DFT results

formula, system, functional, remark, "segregation energy at the most stable site, relative to a substitutional site in bulk RuAl (negative = favorable segregation) [eV]"
P_Al at the Σ5 (310)[001] STGB of CsCl-type RuAl, solute coverage of one atom per 0.84 nm², PBEsol, not checked against measurements, -0.59
silicon on Ru sites in the RuAl(110) / Ti-terminated TiN(111) coincidence interface, "A = 1.64 nm² per solute, coincidence lattice of 13:21 surface meshes, azimuthal rotation 11.3°, TiN strained by 1.7% and -1.2%", RPBE, "not checked against measurements; an idealized interface, with no sites tried inside the TiN", -0.51